Calculated properties

As4CdGePbZn (#5) / hybrid DFT (HSE06) (remark: doubtful: it includes the strain energy of another functional's geometry) / E_mix (ref. Zn2GePbAs4 and Cd2GePbAs4, both I-42m) 1.847 meV/atom